{"compound": "BiSbTe3", "space_group": "C2/m", "system": "sheet, 1 layer", "method": "HSE06@PBE", "calculated E_g (direct) [eV]": 1.403}
{"compound": "body-centered cubic tungsten", "system": "(110) facet, 13.4 Å thick", "method": "PBEsol", "electronic DOS in a window of about ±0.2 eV centered on the Fermi energy [states/eV per atom]": 0.618}
{"compound": "ordered Ta₀.₅Nb₀.₅S₁.₅Se₀.₅", "space_group": "P3m1, #156", "system": "neutral V_Se center, simulation box of 24 atoms", "method": "rev-vdW-DF2", "mean outward displacement of first-shell atoms from the defect site [Å]": 0.152, "largest host-atom relaxation distance [Å]": 0.406}
{"compound": "ordered PtGe₀.₅Si₀.₅", "space_group": "P2₁/m, #11", "system": "Zn_Pt center (site 2 of 2), 6.25% Zn doping", "method": "PBEsol", "electronic DOS in a window of about ±0.4 eV centered on the Fermi energy [states/eV per atom]": 0.288}